Calculated properties

Crystal & Case & Functional & Remark & Quadrupole coupling C_Q of ¹⁷O [MHz] \\
\hline
amorphous InGaZnO4 of low density (5.53 g/cm³) & O atom (bonded to 2 Ga and 1 Zn at 1.87 to 1.99 Å), defect-free, quenched sample 8 & r2SCAN with semicore states & such values missed their lab check; a learned potential made the glass; the sign means little, as η is near 1 & 4.42 \\